{"formula": "Nb2WSiGe", "sg": "Pmc21", "xc": "rev-vdW-DF2", "remark": "doubtful: it includes the strain energy of another functional's geometry", "enthalpy of mixing ΔH_mix from the P4/mbm end members Nb2WSi2 and Nb2WGe2 [meV/atom]": 2.274}